According to r²SCAN-D4/SMD//B3LYP-D4, H3O⁺-promoted hydrolysis in water of the Y-O bond in Y(OH)2(H2O)-OSi(OH)3, a cluster model of yttrium silicate (3 additional explicit water molecules, 1 M etchant, hydrolysis) (remark: this method missed its lab check; the change with temperature is unreliable; the metal has fewer neighbors than in many solids, so may react far more easily than its film; the metal may hold too few waters; ωB97M-V's barriers on metals are below measured ones; forms with a further bridge, which can be much lower, were left out) has a log10 of the Eyring rate per bond in s⁻¹ (80 °C, 1 mol/L of etchant) of 5.9 and a log10 of the Eyring rate per bond in s⁻¹ (160 °C, 1 mol/L of etchant) of 7.0.

At the r²SCAN+rVV10 level, Y_Hf at the 180° domain wall on (010) in polar orthorhombic HfO2 (space group Pca2_1) (tetragonal pattern preserved, polar layers aligned, ε = +1% biaxial ⊥ polar axis, q = -1, site (0, 0, 0) in the non-polar parent cell, 53 Å² of wall per defect, O kept within its cation tetrahedron during wall motion) (remark: not checked against measurements) shows a barrier for the same area of wall without the defect of 0.315 eV.

At the r2SCAN level, a Zn atom (bonded to 4 O; 2.73 Å from the defect) at an O vacancy (charge +2; the missing O was bonded to 1 Ga and 2 Zn; nearest metals Ga at 2.4 Å, Zn at 2.7 Å, Zn at 2.7 Å, Zn at 2.7 Å and Zn at 2.8 Å) in amorphous Ga-Zn-O with Ga:Zn = 1:5 (remark: not checked against measurements; a learned potential made the glass; without the cell's charged background, about 0.2 eV higher per unit of positive charge; with the core hole its sign may differ) shows an initial-state Zn 1s binding-energy shift (relative to its element's mean in the defect-free film) of -0.12 eV and an initial-state Zn 1s binding-energy shift (relative to the same atom without the defect) of 0.19 eV.

According to HSE06, Cd on Ba's site in tetragonal BaTiO3 in P4mm (remark: the perfect host is probably unstable at 0 K) has a distance from the Cd atom to its nearest neighbour, O (charge +2) of 2.32 Å, a displacement of the Cd atom from the lattice site (charge +2) of 0.54 Å, a distance from the Cd atom to its nearest neighbour, O (charge 0) of 2.29 Å and a displacement of the Cd atom from the lattice site (charge 0) of 0.65 Å.

According to PW6B95-D3(BJ)//ωB97X-D3(BJ), the oxidative addition IrH(PF3)3(g) + HCl(g) → IrH2Cl(PF3)3(g) (remark: the same calculation in ωB97M-V missed its lab check on transition metals' reaction enthalpies) has a reaction enthalpy at 298 K of -101.9 kJ/mol.

According to PBEsol, Ag-doped polar orthorhombic HfO2 (Pca2₁) with Ag on 6.25% of cation sites and charge-compensating vacancies on 4.69% of O sites (relaxed lattice parameters and positions (zero stress), one Hf30Ag2O61 SQS, no configurational averaging) (remark: not checked against measurements; uncertain, as one strain is very soft) has a Hill bulk modulus of 198 GPa and a Hill shear modulus of 83 GPa.

At the transition-state theory on rev-vdW-DF2//r²SCAN+rVV10 level, the reaction Si4H10(g) → Si2H5* + Si2H5* (dissociative adsorption) at the two atoms of one dimer (bare Si and bare Si) on otherwise H-terminated Si(001)-(2×1) (2.36 nm² surface cell) (remark: r2SCAN+rVV10 missed its lab check on barriers; a lower path may exist) shows a log10 of the rate constant of crossing the barrier in s⁻¹ (from the adsorbed state, 800 °C) of 10.7 and a log10 of the rate constant of crossing the barrier in s⁻¹ (from the adsorbed state, 1000 °C) of 11.1.

According to HSE06 on r²SCAN geometries, an In atom (bonded to 5 O at 2.07 to 2.28 Å) in amorphous In-Zn oxide (In:Zn = 1:1) (defect-free, quenched sample 7) (remark: such values missed their lab check, which had only other elements; a learned potential made the glass; the sign means little, as η is near 1) has a quadrupole coupling C_Q of ¹¹⁵In of 173 MHz.

At the r²SCAN ΔSCF level, a Zn atom (neighbours O at 1.93, 1.94, 1.99 and 2.05 Å; nearest metal Zn at 2.68 Å; 2.5 Å from the defect) at interstitial H (charge +1; as a hydroxyl; nearest metals Ga at 2.4 Å, Zn at 2.5 Å, Ga at 2.6 Å, Ga at 3.0 Å and Ga at 3.1 Å) in amorphous Ga-Zn-O with Ga:Zn = 2:1 (remark: not checked against measurements; a learned potential made the glass; without the cell's charged background, about 0.2 eV higher per unit of positive charge) shows a core-level Zn 2p binding-energy shift (relative to its element's mean in the defect-free film) of 0.13 eV.

According to PBEsol on r²SCAN geometries, Cr incorporated on the Si sublattice (Cr(Si)) in NiSi2 (nickel disilicide) in Fm-3m, cubic (remark: not checked against measurements) has a solution energy (against bulk Cr and bulk Si) of 0.68 eV.

At the r²SCAN on r²SCAN+rVV10 geometries level, 2H-MoTe2 (P63/mmc) with 12.5% of the Mo atoms replaced by V (1.6×10²¹ cm⁻³) (bulk layered compound, periodic impurities in the neutral charge state, lattice vectors from r2SCAN+rVV10 before doping, SOC off) (remark: not checked against measurements; the band is ill-defined at some k-points; the mass is rough, as the band is strongly mixed) shows a band velocity relative to the undoped band's (corrected for the array's band folding, at the Fermi surface) of 0.92.

According to HSE06 on r²SCAN geometries, an O atom (bonded to 1 In, 1 Ga and 2 Zn at 1.87 to 2.22 Å) in non-crystalline In–Ga–Zn oxide with [In]:[Ga]:[Zn] = 2:1:2 (defect-free quenched configuration #7) (remark: such values missed their lab check; a learned potential made the glass) has a quadrupole coupling C_Q of ¹⁷O of -4.22 MHz.

According to HSE06, W incorporated on the Hf sublattice paired with a H interstitial (W(Hf)–H(i)) in baddeleyite-type hafnium dioxide (charge -1, spin 1, about C1 symmetry, nucleus: O with 2 Hf at 2.04 to 2.06 Å and 1 W at 2.18 Å, 2.18 Å from the atom with the most spin) has an isotropic ¹⁷O hyperfine coupling a of -3.11 MHz, an axial ¹⁷O hyperfine coupling b (A∥ = a + 2b) of -1.39 MHz, a net spin on the atom (in its Voronoi cell) of 0.031 electrons, a net s spin on the atom (in its PAW sphere) of 0.001 electrons and a net p spin on the atom (in its PAW sphere) of 0.005 electrons.

At the PBEsol on HSE06 geometries level, Al incorporated on the Si sublattice paired with Ti incorporated on the Hf sublattice (Al(Si)–Ti(Hf)) in zircon-type hafnium orthosilicate (charge +1, spin 1, about C1 symmetry, nucleus: Si with 4 O at 1.60 to 1.65 Å, 3.47 Å from the atom with the most spin) (remark: the isotropic part lacks core polarization) shows an isotropic ²⁹Si hyperfine coupling a of 7.20 MHz and an axial ²⁹Si hyperfine coupling b (A∥ = a + 2b) of 0.26 MHz.

At the transition-state theory on r²SCAN+rVV10 level, one He atom in amorphous TiSi2O6 (remark: not checked against measurements; a learned potential made the glass; uncertain by an order of magnitude or more; a real film may be far more permeable) shows a log10 of the permeability in mol/(m s Pa) (dilute gas, 25 °C, median over 5 cells) of -17.8, a log10 of the permeability in mol/(m s Pa) (dilute gas, 200 °C, median over 5 cells) of -16.1, a log10 of the permeability in mol/(m s Pa) (dilute gas, 400 °C, median over 5 cells) of -15.1 and a log10 of the permeability in mol/(m s Pa) (dilute gas, 900 °C, median over 5 cells) of -14.2.

According to r2SCAN, an O atom (bonded to 2 Ga and 1 Zn; 2.87 Å from the defect) at an O vacancy with one H 2.5 Å away (charge -1; as H on metal; the missing O was bonded to 2 In and 2 Zn; the metals nearest to the vacant site are In at 1.7 Å, Zn at 1.8 Å, In at 2.1 Å, Zn at 2.3 Å and Ga at 3.4 Å) in reduced-density amorphous InGaZnO4 (ρ = 5.24 g cm⁻³) (remark: not checked against measurements; a learned potential made the glass; it may ionize in a larger cell; metals trap two of the electrons, and in HSE06 such forms are almost never as stable as charge +1; without the cell's charged background, about 0.2 eV higher per unit of positive charge; with the core hole its sign may differ) has an initial-state O 1s binding-energy shift (relative to its element's mean in the defect-free film) of 0.19 eV and an initial-state O 1s binding-energy shift (relative to the same atom without the defect) of 0.08 eV.